aqueous equilibrium [Ce(H2O)9]⁴⁺ + Br⁻ ⇌ [CeBr(H2O)8]³⁺ + H2O
functional: r2SCAN-D4/SMD//B3LYP-D4 with no outer waters
remark: the same calculation in ωB97M-V/SMD missed its lab check; the method's mean absolute error on like measurements is 10.1 log units
log10 of the binding constant at 25 °C: 9.1